Ga2AlAs3 (space group P3m1), +3% biaxial strain in the (0001) plane, other dimensions held | DFT (PBEsol) | energy relative to the unstrained cell: 21.14 meV/atom | mean in-plane stress, positive in tension: 4.605 GPa
AlNbC2 (space group R-3m) | DFT (PBE) | elastic Debye temperature: 719.2 K